Computed values

formula	symmetry	theory	remark	formation energy [eV/atom]
CaSn2	R-3m, #166	PET-OMat-S (machine-learned potential)	-	-0.45
YCo9Si2	I41/amd, #141	N12	doubtful: it includes the strain energy of another functional's geometry	-0.41
Ru2Co4PtGeSi4	I4mm, #107	MACE-MPA-0 (machine-learned potential)	-	-0.40
Hf2TiSi2	P4/mbm, #127	HSE06	-	-0.86